compound & case & theory & remark & initial-state O 1s core-level shift (CLS) from the mean O binding energy in the defect-free film [eV] & O 1s BE shift (initial state only, same atom, defective minus pristine) [eV] \\
\hline
amorphous InGaZnO4 & O atom (bonded to 1 In and 3 Zn; 2.74 Å from the defect) at interstitial H (charge -1; as H on metal; nearest metals In at 1.9 Å, In at 2.0 Å, Zn at 3.3 Å, Zn at 3.3 Å and Ga at 3.3 Å) & r2SCAN & not checked against measurements; a learned potential made the glass; usually not the lowest form at this charge; without the cell's charged background, about 0.2 eV higher per unit of positive charge; with the core hole its sign may differ & -0.36 & -0.27 \\